Task: estimate the r2SCAN with semicore states result for an O atom (bonded to 2 In and 2 Zn at 1.92 to 2.23 Å) in In-Ga-Zn oxide (amorphous, 3:1:2 metal atomic ratio) (defect-free, quenched sample 2) (remark: such values missed their lab check; a learned potential made the glass).
Answer: ¹⁷O quadrupolar coupling constant C_Q -1.78 MHz